crystal, space group, case, method, remark, principal ¹¹⁵In hyperfine value (smallest in size) [MHz], principal ¹¹⁵In hyperfine value (middle in size) [MHz], principal ¹¹⁵In hyperfine value (largest in size) [MHz]
bixbyite In2O3, Ia-3, "Si on In's site next to interstitial O, charge +2, spin 1/2, on the In site with 6 O at a mean 2.19 Å, about C1 symmetry, nucleus: In with 6 O at 2.11 to 2.21 Å, 2.6 Å from the atom with the most spin", hybrid DFT (HSE06), the isotropic part lacks core polarization, -17.9, -18.5, -20.0
IGZO (InGaZnO4), P2/m, "Zn on the In site (Zn_{In}), Ga and Zn ordered in rows, charge 0, spin 1/2, on the In site with 6 O at a mean 2.19 Å, about C2h symmetry, nucleus: In with 6 O at 2.16 to 2.23 Å, 2.18 Å from the atom with the most spin, mean of 2 alike", hybrid DFT (HSE06), the isotropic part lacks core polarization, -63.5, -65.4, -66.0